## copper silver sulfide [#62]
r²SCAN results
rms displacement along one axis at 0 K (Ag): 0.057 Å
rms displacement along one axis at 0 K (Cu): 0.056 Å
rms displacement along one axis at 0 K (S): 0.054 Å